DFT results

Q: What does r²SCAN give for Zr₂V₂FeCo (Amm2)?
A: The G is 45 GPa and the elastic modulus (E) is 121 GPa.